* Ba4PtPd2 [I-42d]: r2SCAN a 9.761 Å, lattice constant c 9.758 Å
* tetragonal Cu6CaAs2 [P4/mmm, #123]: r2SCAN a 3.929 Å, lattice constant c 8.829 Å
* tetragonal Pd2Pt9V [P4/mmm, #123], Fe(V), on 1 of 4 sublattice sites: r2SCAN (remark: doubtful) a 3.910 Å, lattice constant c 11.77 Å
* Au2CuIn [I-4m2]: r2SCAN a 4.025 Å, lattice constant c 8.355 Å
* As2Se3 [C2/m], Na substituting for As (6-fold site), 1 in 12: r2SCAN+rVV10 a 13.60 Å, b-axis length 3.690 Å, lattice constant c 9.653 Å, average distance from the dopant site to its 6 nearest neighbors 2.839 Å, ΔV_atom/V_atom -0.521 %
* orthorhombic Pt7Co2 [Fmmm, #69]: r2SCAN a 3.856 Å, b-axis length 11.63 Å, lattice constant c 11.66 Å
* rhombohedral VZrHfTe6 [R3, #146]: r2SCAN+D3(BJ) a 6.703 Å, lattice constant c 20.05 Å, ρ 6.935 g/cm^3, mean nearest-neighbour distance 2.801 Å, mean nearest-neighbour (NN) distance of tellurium for a coordination number of 3 2.838 Å
* CoCuAl2 [Fm-3m], Li substituting for Cu, 1 in 8: r2SCAN a 5.779 Å, average distance from the dopant site to its 8 nearest neighbors 2.492 Å, ΔV_atom/V_atom 0.130 %
* chalcopyrite ZnGeAs2 [I-42d, #122], Ti(Zn), on 1 of 8 sublattice sites: r2SCAN a 5.704 Å, lattice constant c 11.21 Å, average distance from the dopant site to its 4 nearest neighbors 2.519 Å, ΔV_atom/V_atom 1.225 %
* cubic Ga2V3N [P4132, #213], F(N), on 1 of 4 sublattice sites: r2SCAN a 6.607 Å, average distance from the dopant site to its 6 nearest neighbors 2.216 Å, ΔV_atom/V_atom 2.315 %
* tetragonal SnAg2MgSe4 [I-42m, #121], Si(Sn), on 1 of 4 sublattice sites: r2SCAN a 5.893 Å, lattice constant c 12.36 Å, average distance from the dopant site to its 4 nearest neighbors 2.304 Å, ΔV_atom/V_atom -2.146 %
* tetragonal HfCo2Si2 [I4/mmm, #139], Ir(Co), on 1 of 10 sublattice sites: r2SCAN a 3.725 Å, lattice constant c 9.592 Å, average distance from the dopant site to its 4 nearest neighbors 2.314 Å, ΔV_atom/V_atom 1.876 %
* tetragonal NiIr5La8 [I-4, #82]: r2SCAN a 8.982 Å, lattice constant c 8.984 Å
* LuHCl, nanosheet: r2SCAN a 3.628 Å, thickness excluding van der Waals radii 5.952 Å
* orthorhombic Ni3CoY2As4 [C222, #21], Fe(Ni) (5-fold site), on 1 of 9 sublattice sites: r2SCAN (remark: doubtful) a 5.798 Å, b-axis length 5.789 Å, lattice constant c 9.466 Å, average distance from the dopant site to its 5 nearest neighbors 2.315 Å, ΔV_atom/V_atom -0.136 %
* orthorhombic Al2GaInP4 [Pmm2, #25]: r2SCAN a 3.938 Å, b-axis length 7.900 Å, lattice constant c 5.566 Å